DFT results

When CH3O(ads) on Ru(10-15) at a preadsorbed p-cymene coverage of 0.6 nm⁻² (1.69 nm² cell, cymene: p-cymene) is calculated with rev-vdW-DF2 (remark: the search may have missed a lower arrangement of the layer), the shortest interfacial O–Ru bond, adsorbate O to surface Ru is 2.09 Å, the intramolecular C–H bond length of the adsorbed species is 1.10 Å and the intramolecular C–O bond length of the adsorbed species is 1.43 Å.